NaCl-type neodymium nitride, temperature: 600, doping: 20 by r2SCAN (remark: 4f levels left out) => p-type power factor along the optimal axis relative to the polycrystalline average 1.00